Computed values

Q: What does PBEsol give for ordered Zr₀.₅Ti₀.₅Mn₂(10-10) (P-3m1, No. 164) (8.3 Å thick)?
A: The density of states within about 0.2 eV of the Fermi level is 1.351 states/eV per atom.

Q: What does HSE06 give for the (010) surface of Mg2Ir3Zn3 (Amm2) (11.8 Å film)?
A: The density of states within about 0.2 eV of the Fermi level is 0.278 states/eV per atom.